Computed values

Compound  Symmetry  System  Method  Result
ZrBrCl  R3m  sheet, 2 layers  r2SCAN+D3(BJ)  average nearest-neighbour interatomic distance 2.654 Å; vertical distance between the top and bottom atoms 10.22 Å; average layer-to-layer distance 6.685 Å
NbMo2  I4/mmm  (110) surface, 9.0 Å film  DFT-HSE06  computed energy gap 0.00 eV
ordered In0.25Ga0.75Se  Cm  free-standing 2D crystal, 2-layer slab  HSE06+D3  computed energy gap 2.23 eV
Ba3SiO5  I4/mcm  cesium atom occupying a barium lattice site (8-fold site), substitution level 1/12  DFT-PBEsol  energy of substitution 4.03 eV